Simulation summary

Within transition-state theory with Eckart tunneling on PW6B95-D3(BJ)//ωB97X-D3(BJ), the gas-phase reaction Al(N(CH3)2)3 + O → Al(CH3NCH2)(N(CH3)2)2 + OH (remark: in ωB97M-V at 300 °C it's limited by collisions, so only an upper bound; overstated, as the saddle lies below the reactants; the pair may be trapped as a complex) is found to have a log10(k_∞/cm³ molecule⁻¹ s⁻¹) at 100 °C of -9.2, a log10(k_∞/cm³ molecule⁻¹ s⁻¹) at 200 °C of -9.2, a log10(k_∞/cm³ molecule⁻¹ s⁻¹) at 300 °C of -9.1 and a log10(k_∞/cm³ molecule⁻¹ s⁻¹) at 400 °C of -9.1.
An O atom (bonded to 1 In and 3 Zn; 3.22 Å from the defect) at interstitial H (charge -1; as H on metal; nearest metals Zn at 1.7 Å, Zn at 1.7 Å, Zn at 2.6 Å, Zn at 2.7 Å and Zn at 3.0 Å) in non-crystalline In–Ga–Zn oxide with [In]:[Ga]:[Zn] = 2:1:3 was studied in r²SCAN (remark: not checked against measurements; a learned potential made the glass; usually not the lowest form at this charge; includes a lasting rearrangement of the glass; without the cell's charged background, about 0.2 eV higher per unit of positive charge; with the core hole its sign may differ), where its initial-state O 1s core-level shift (CLS) from the mean O binding energy in the defect-free film equals 0.23 eV and its O 1s BE shift (initial state only, same atom, defective minus pristine) equals -0.31 eV.
A carbon-for-silicon substitution in β-Si3N4 (μ_tot(q = -3) = 1 μB, μ_tot(q = -4) = 0 μB) was studied in DD-r2SCAN (remark: one charge is never the lowest (negative U); it has rearranged away from the named sites; the same atoms are lower as another defect; an unsure charge correction; such values missed their lab check), where its vertical optical transition energy for electron ionization at q = -4 equals 3.27 eV and its classical (Franck-Condon) emission energy for radiative hole capture at charge -4 equals 3.68 eV.
Within harmonic transition-state theory on rev-vdW-DF2, the reaction BH3* → BH2* + H* on Rh(111) precovered with 11.9 F per nm² (1.01 nm² cell) (remark: this method missed its lab check on clean surfaces' barriers) is found to have a log10 k_fwd (s⁻¹) at 200 °C of 10.1, a log10 k_fwd (s⁻¹) at 300 °C of 10.7, a log10 k_fwd (s⁻¹) at 400 °C of 11.1 and a log10 of the reverse rate coefficient in s⁻¹ per surface site at 300 °C, for unit coverages of the reacting species of 11.9.
the gas-phase ligand exchange MoH2(EtCp)2 + SiH2Cl2 → MoH(EtCp)2Cl + SiH3Cl was studied in transition-state theory with Eckart tunneling on ωB97M-V//ωB97X-D3(BJ) (remark: not checked against measurements), where its log10(k_∞/cm³ molecule⁻¹ s⁻¹) at 100 °C equals -32.5, its log10(k_∞/cm³ molecule⁻¹ s⁻¹) at 200 °C equals -28.9, its log10(k_∞/cm³ molecule⁻¹ s⁻¹) at 300 °C equals -26.6 and its log10(k_∞/cm³ molecule⁻¹ s⁻¹) at 400 °C equals -25.0.
Within LC-ωPBE-D3(BJ)/SMD//B3LYP-D4, the aqueous cleavage of the Si-Si bond of SiH(SiH3)2-SiH3 (a cluster model of silicon) by F⁻ (4 further explicit waters, etchant at 1 mol/L, associative path) (remark: this method missed its lab check) is found to have a Gibbs free energy of activation ΔG‡ at 25 °C for the greatest climb from the reactants or any previously reached minimum of 128.0 kJ mol⁻¹ and a log₁₀(k_TST/s⁻¹) per bond (25 °C, [etchant] = 1 M) of -9.6.
Within HSE06, a strontium-for-hafnium substitution next to a tungsten-for-hafnium substitution in ordered Hf0.5Zr0.5O2 in Pc (polar orthorhombic phase, Hf and Zr in alternate (001) planes, charge +1, spin 1/2, about C1 symmetry, nucleus: Zr with 7 O at 2.03 to 2.29 Å, 4.02 Å from the atom with the most spin) (remark: this charge is never the stable one; the isotropic part lacks core polarization) is found to have a ⁹¹Zr dipolar hyperfine term T (A∥ = a_iso + 2T) of -5.05 MHz.
a Ga dangling bond (two Sb and one O neighbours) near the interface of Al2O3 on Ga-terminated GaSb(001) (0.2 Å into the GaSb from interface 1, the upper cation-terminated (001) face of GaSb against Al2O3, total charge 0, reaction: Ga• + H2 → Ga-H + H) was studied in RPBE (remark: one path at one site in one model; not checked against measurements), where its asymptotic reaction energy (separated reactants to separated products) equals 2.01 eV.